Computed values

[DFT-HSE06] tetragonal YPd5Se [P4/mmm, No. 123] (remark: doubtful: it includes the strain energy of another functional's geometry): formation enthalpy = -0.8 eV atom⁻¹
[DFT-PBEsol] tetragonal MnCoZrSi2 [I-4m2, No. 119]: formation enthalpy = -0.7 eV atom⁻¹
[DFT (LDA)] tetragonal Hf2MnRh [P4/mmm, No. 123]: formation enthalpy = -0.6 eV atom⁻¹
[DFT-r2SCAN] orthorhombic PuSi [Pnma, No. 62]: formation enthalpy = -0.7 eV atom⁻¹
[RPA@PBEsol] tetragonal TaCo4Al3 [P4/mmm, No. 123] (remark: doubtful: it includes the strain energy of another functional's geometry): formation enthalpy = -0.4 eV atom⁻¹
[PET-OMat-S (machine-learned potential)] tetragonal B7NP6 [I-4m2, No. 119]: formation enthalpy = -0.3 eV atom⁻¹
[DFT-r2SCAN] CoIn2SiO6 [R3]: formation enthalpy = -2.0 eV atom⁻¹
[DFT-PBEsol] Co8Mn3AlGa4 [Pm-3m]: formation enthalpy = -0.3 eV atom⁻¹
[DFT-PBEsol] orthorhombic PbCu3S2Se2 [Fmm2, No. 42]: formation enthalpy = -0.2 eV atom⁻¹
[DFT-r2SCAN] trigonal Ba3SrZn3F14 [P31m, No. 157]: formation enthalpy = -3.5 eV atom⁻¹
[AM05] monoclinic Mn3Co2IrSi6 [C2/m, No. 12] (remark: doubtful: it includes the strain energy of another functional's geometry): formation enthalpy = -0.6 eV atom⁻¹
[DFT-PBEsol] rhombohedral Sn3Ge2SiN8 [R3m, No. 160]: formation enthalpy = -0.1 eV atom⁻¹
[DFT (LDA)] CuCd2Sn3O6 [P4mm] (remark: doubtful: it includes the strain energy of another functional's geometry): formation enthalpy = -1.0 eV atom⁻¹
[r2SCAN+D3(BJ)-ATM] rhombohedral Y4SeS2 [R-3m, No. 166]: formation enthalpy = -2.0 eV atom⁻¹
[DFT-PBEsol] trigonal Au5Cu4Ge2Sb [P3m1, No. 156]: formation enthalpy = 0.1 eV atom⁻¹
[mBEEF] tetragonal Yb2NiPdSb2 [P-4m2, No. 115] (remark: doubtful): formation enthalpy = -0.9 eV atom⁻¹
[MACE-MPA-0 (machine-learned potential)] monoclinic Cd2Hg3S2Se3 [Cm, No. 8]: formation enthalpy = -0.4 eV atom⁻¹
[DFT-r2SCAN] cubic UPt4Cd [F-43m, No. 216] (remark: not the ground state; doubtful): formation enthalpy = -0.7 eV atom⁻¹
[DFT-PBEsol] MgZnO2 [Pm]: formation enthalpy = -2.1 eV atom⁻¹
[DFT-PBEsol] La5Zn3 [P63/mcm]: formation enthalpy = -0.1 eV atom⁻¹
[r2SCAN+SOC] Mg2TaPt4Si3 [P-4m2]: formation enthalpy = -0.6 eV atom⁻¹
[vdW-DF-C09] TaNbPd3 [P4mm] (remark: doubtful: it includes the strain energy of another functional's geometry): formation enthalpy = -0.4 eV atom⁻¹
[DFT-r2SCAN] AlWMo2Co12 [P-6m2] (remark: doubtful: it includes the strain energy of another functional's geometry): formation enthalpy = 0.1 eV atom⁻¹
[DFT-r2SCAN] orthorhombic TiMoAuAl5 [Pmm2, No. 25]: formation enthalpy = -0.4 eV atom⁻¹